DFT results

## Mg2RuGe (P63/mmc)
r2SCAN results
elastic shear modulus: 50.2 GPa
Young's modulus E: 129 GPa
Poisson ratio (ν): 0.28
calculated density: 5.29 g cm⁻³
inverse volume compressibility: 89.8 GPa
universal anisotropy index A^U: 0.34